We ran hybrid DFT (HSE06) on K₄ZnP₂ in R3̄m and found that its calculated band gap is 1.69 eV.
When reidite (ZrSiO₄) is calculated with DFT (r2SCAN), the calculated band gap is 4.75 eV. Experiment gives ZrSiO4 (body-centred tetragonal, I41/amd) a band gap of 6.5 eV (approximate).
We ran linear response in PBEsol on fluorite-type NbH2 in Fm-3m and found that its electron-phonon coupling λ is 0.39.
We ran DFT (r2SCAN) on CaPtSi(100) in P2₁3 and found that its work function is 3.60 eV.
We ran DFT (r2SCAN) on Sc2Pt3Si2 in Pbam and found that its spin polarisation of the current, negative for the minority spin is 0.0 %, its lowest plasma frequency of any direction is 1.15 eV, its highest plasma frequency of any direction is 2.40 eV, its resistivity times mean free path is 51.9 10⁻¹⁶ Ω m², its resistivity times mean free path, along the best axis is 33.4 10⁻¹⁶ Ω m² and its resistivity times mean free path, along the worst axis is 118.9 10⁻¹⁶ Ω m².
When SrPtAl₃ in I4mm is calculated with DFT (r2SCAN), the formation energy is -0.73 eV per atom.
We ran hybrid DFT (HSE06) on K₂TiO₃ in Cmcm and found that its calculated least direct gap is 5.28 eV, its density is 3.02 g/cm³ and its energy above competing phases is -33 meV/atom. Experimentally, it has a density of 3.1 g/cm³.
When BeAlB in F4̄3m is calculated with DFT (r2SCAN), the volume is 10.1 Å³ per atom.
When hieratite (K₂SiF₆) is calculated with r2SCAN+rVV10, the lowest optical vibration at Γ is 85 cm⁻¹ and the highest vibration at Γ, with the longitudinal shift is 811 cm⁻¹.
When K₂ZrF₆ in C2/c is calculated with r2SCAN+rVV10, the bulk modulus is 51 GPa.
When NaAgCdS₂ in P3m1 is calculated with hybrid DFT (HSE06), the calculated band gap is 0.94 eV.
We ran DFT (r2SCAN) on delta′-LiAl₃ in Pm3̄m and found that its density is 2.28 g/cm³, its energy above competing phases is 13 meV/atom, its cohesive energy is 3.17 eV/atom and its states at Fermi level is 0.30 per eV per atom.